DFT results

Crystal; Symmetry; System; Functional; Remark; Result
MnZnSnO4; Imma, #74; -; PBEsol; -; "density of states within about 0.4 eV of the Fermi energy 0.193 states/eV per atom; largest atomic spin magnetic moment 4.121 μB"
Sn2S3Te; P3m1, #156; neutral vacancy on the sulfur sublattice (site 4 of 6), supercell of 48 atoms; HSE06+D3(BJ); -; density of states within about 0.4 eV of the Fermi energy 0.155 states/eV per atom
RuRhPt2Al4; P4mm, #99; neutral vacancy on the aluminum sublattice (next to 6 Al, 4 Pt and 4 Ru), supercell of 32 atoms; r²SCAN; -; density of states within about 0.4 eV of the Fermi energy 0.325 states/eV per atom
Co2Pt5Ni5; C2/m, #12; silver-for-platinum substitution (next to 8 Ni and 4 Pt), sublattice concentration 1/15; HSEsol; doubtful: the cells may be in different spin or electronic states, so their differences needn't come from the stated change; "density of states within about 0.4 eV of the Fermi energy 0.313 states/eV per atom; spin polarization near the Fermi level -29.17 %; net μ_spin per cell 32.37 μB"
MgYSc4Se8; R3m, #160; neutral vacancy on the selenium sublattice (next to 4 Sc), supercell of 28 atoms; optB88-vdW; -; density of states within about 0.4 eV of the Fermi energy 0.643 states/eV per atom
Fe13Co3; P4/mmm, #123; neutral vacancy on the cobalt sublattice (site 1 of 3), supercell of 32 atoms; PBEsol; -; "density of states within about 0.4 eV of the Fermi energy 0.872 states/eV per atom; spin polarization near the Fermi level 16.47 %; net μ_spin per cell 68.52 μB; largest atomic spin magnetic moment 2.501 μB"
HfNi7As2; I4/mmm, #139; neutral vacancy on the nickel sublattice (4-fold site), supercell of 50 atoms; HSE06; -; density of states within about 0.4 eV of the Fermi energy 0.276 states/eV per atom
UNi2Al3; Cmmm, #65; neutral vacancy on the aluminum sublattice (site 2 of 2), supercell of 36 atoms; PBEsol; -; "density of states within about 0.4 eV of the Fermi energy 1.191 states/eV per atom; net μ_spin per cell 0.000 μB; largest atomic spin magnetic moment 1.536 μB"
Ag7Al3; P-1, #2; tin-for-aluminum substitution (next to 12 Ag), sublattice concentration 1/9; r²SCAN+SOC; doubtful; density of states within about 0.4 eV of the Fermi energy 0.253 states/eV per atom
Y2Ni4GeSb3; C222, #21; palladium-for-nickel substitution (site 2 of 3), sublattice concentration 1/12; SG4; -; density of states within about 0.4 eV of the Fermi energy 0.449 states/eV per atom
ScZn2Ge; P4/mmm, #123; neutral vacancy on the germanium sublattice, supercell of 32 atoms; LDA; -; density of states within about 0.4 eV of the Fermi energy 0.400 states/eV per atom
Ba3Cr2O8; R-3m; Mn substituting for Cr, 1 in 4; PBEsol; -; "density of states within about 0.4 eV of the Fermi energy 0.346 states/eV per atom; spin polarization near the Fermi level 86.78 %; net μ_spin per cell 5 μB; largest atomic spin magnetic moment 1.441 μB"
MoW2Pt6Cu3; Cmmm, #65; -; PBEsol; -; "density of states within about 0.4 eV of the Fermi energy 0.515 states/eV per atom; Hill-averaged shear modulus GH 119.6 GPa; Hill Young's modulus EH 310.5 GPa; highest zone-center phonon frequency of the computed cell 233.8 1/cm; energy of mixing ΔE_mix (reference states: WPt2Cu and MoPt2Cu, both in space group P4/mmm) -1.638 meV atom⁻¹; Poisson's ratio (Voigt–Reuss–Hill average) 0.298"
Nb3MoRu; C2/c, #15; -; PBEsol; -; density of states within about 0.4 eV of the Fermi energy 0.535 states/eV per atom
NbTi3O8; Pmm2, #25; -; HISS; -; density of states within about 0.4 eV of the Fermi energy 0.232 states/eV per atom
Ni5InP; P4/mmm; -; OFR2; -; density of states within about 0.4 eV of the Fermi energy 0.424 states/eV per atom
Mo3VSe7Te; P3m1, #156; -; rVV10; -; "density of states within about 0.4 eV of the Fermi energy 0.221 states/eV per atom; spin polarization near the Fermi level -22.53 %; largest atomic spin magnetic moment 0.921 μB"
6R-TaSe2; -; lanthanum-for-tantalum substitution (site 1 of 2), sublattice concentration 1/8; LDA; doubtful: the cells may differ in a second way, such as a distortion that only some of them made, so their differences needn't come from the stated change; density of states within about 0.4 eV of the Fermi energy 0.489 states/eV per atom
La3Ir7Pd2; C2/m, #12; silver-for-iridium substitution (6-fold site), sublattice concentration 1/21; PBEsol; -; density of states within about 0.4 eV of the Fermi energy 0.740 states/eV per atom
ScNiGa4; P21/m; In substituting for Ga (2-fold site), 1 in 16; PBEsol; -; density of states within about 0.4 eV of the Fermi energy 0.314 states/eV per atom
TiMoCoAl; F-43m; -; HSE06; -; "density of states within about 0.4 eV of the Fermi energy 0.283 states/eV per atom; spin polarization near the Fermi level 60.83 %; largest atomic spin magnetic moment 2.057 μB"
PtAuAg2; Pmm2, #25; neutral vacancy on the silver sublattice (next to 6 Ag, 2 Au and 4 Pt), supercell of 32 atoms; LDA; -; density of states within about 0.4 eV of the Fermi energy 0.424 states/eV per atom
Hf5Ti2C7; P-1; neutral C interstitial, 42-atom cell; PBEsol; -; density of states within about 0.4 eV of the Fermi energy 0.167 states/eV per atom
CrGa4; R-3m, #166; cobalt-for-chromium substitution, sublattice concentration 1/5; PBEsol; -; density of states within about 0.4 eV of the Fermi energy 0.300 states/eV per atom